{"formula": "ZrTiPd2Si4", "sg": "#6", "case": "-0.75% biaxial strain in the (001) plane", "xc": "DFT-r2SCAN", "cell volume per atom [Å^3/atom]": 16}
{"formula": "MgSn2Sb2", "sg": "R-3m", "xc": "DFT-r2SCAN", "electronic DOS in a window of about ±0.2 eV centered on the Fermi energy [states/eV per atom]": 0.245, "VRH shear modulus G [GPa]": 25.20, "isotropic Young's modulus in the Voigt–Reuss–Hill (VRH) scheme [GPa]": 63.58, "elastic stiffness coefficient c11 [GPa]": 88.58, "elastic stiffness coefficient c12 [GPa]": 28.93, "elastic stiffness coefficient c13 [GPa]": 27.12}
{"formula": "Rb2NbCl6", "sg": "#225", "xc": "BEEF-vdW", "electronic DOS in a window of about ±0.2 eV centered on the Fermi energy [states/eV per atom]": 1.377}
{"formula": "Li4Sr4Bi3Sb", "sg": "#107", "xc": "GLLB-SC", "directionally averaged hole effective mass (harmonic mean) [m0]": 0.246}
{"formula": "Na4HClBr2", "sg": "#10", "xc": "DFT-HSE06", "remark": "doubtful: it includes the strain energy of another functional's geometry", "E_form [eV per atom]": -1.4}
{"formula": "MgBi4O8", "sg": "#2", "xc": "DFT-HSE06", "theoretical band gap [eV]": 1.9}
{"formula": "C8H12Cl4N4O2V2", "sg": "#2", "case": "at 0.5 GPa", "xc": "r²SCAN+D3(BJ)", "highest spin moment of any atom [Bohr magnetons]": 0.733}
{"formula": "VSi4C5", "sg": "#160", "xc": "DFT-PBEsol", "theoretical band gap [eV]": 0.0}